* (100)-oriented IrPtGe2 surface (Pmn21), slab thickness = 5.5 Å: DFT (LDA) average DOS within approximately ±0.4 eV of the Fermi level 0.455 states/eV per atom
* ordered W0.5Mo0.5Si2 (Cmme), neutral missing Si atom (next to 1 Mo, 5 Si and 4 W), supercell of 36 atoms: DFT-PBEsol average DOS within approximately ±0.4 eV of the Fermi level 0.306 states/eV per atom